formula, symmetry, case, method, result
AgAl6, I4/mmm, "(001) surface, 13.7 Å film", r2SCAN+D4, surface energy 1.40 J/m2
Ag2O3, Fdd2, -, r2SCAN, theoretical band gap 0.71 eV
(110)-oriented ordered ZnSe0.5Te0.5 surface, I-42d, 18.6 Å thin film, r2SCAN+rVV10, electron affinity 3.60 eV
(001)-oriented orthorhombic NbCaO3 surface, -, 8.2 Å thin film, mBEEF, density of states within about 0.2 eV of the Fermi level 0.358 states/eV per atom